Task: estimate the r2SCAN+rVV10 result for the band of the wag of NH2 bonded to Hf and Si (the lower in wavenumber of 2 such; one mode per cell) at the reacting site after the step N-HfCl2(NH2)* + NH3 → N-HfCl(NH2)2* + HCl (earlier: HfCl4 binds at N-H and loses Cl as HCl, then NH3 replaces the grafted group's Cl with NH2, releasing HCl) on β-Si3N4(0001) with 6.0 NH2 and 6.0 NH per nm² (1.5 nm² cell) (remark: such values missed their lab check in r2SCAN+rVV10; the product may have lower forms).
Answer: harmonic vibrational frequency 831 1/cm

Q: What does HSE06 at r2SCAN's lattice give for a H–Hf defect pair (Hᵢ–Hf_Al) in θ-Al₂O₃ in C2/m (charge 0, Cs symmetry, local vibrational mode: the 2nd highest of 3)?
A: The vibrational wavenumber in the harmonic approximation using a cell with 100 sites and a single k point is 1454 1/cm.

Q: What does r2SCAN+rVV10 give for the band of the N-C stretch of CH2 bonded to C and N (mixed with the N-C stretch of CH3 bonded to N; the highest in wavenumber of 3 such; one mode per cell) at the reacting site before the step O-H* + O-Hf(NEtMe)3* → (O)2Hf(NEtMe)2* + HNEtMe (earlier: Hf(NEtMe)4 binds at O-H and loses NEtMe as HNEtMe) on amorphous SiO₂ surface with 4.1 OH groups per nm² (1.5 nm² cell) (remark: such values missed their lab check in r2SCAN+rVV10; one small patch, and a learned potential made the glass)?
A: The harmonic vibrational frequency is 1169 1/cm.

Q: What does r2SCAN give for a vacancy–C defect pair (V_B–C_As) in cubic BAs (charge -1, C3v symmetry, local vibrational mode: the 2nd highest of 5, mostly of atoms other than the defect's C, 2-fold degenerate, in a phonon gap) (remark: its lab check passed, but had no case like this; the ground state's spin is unsure; another spin is lower in r2SCAN)?
A: The harmonic frequency is 552 1/cm and the vibrational wavenumber in the harmonic approximation using a cell with 64 sites and a single k point is 557 1/cm.